Computed values

## RbSeO2F in P21/m
SOGGA11 results
remark: doubtful
m<sub>e</sub>*: 1.38 mₑ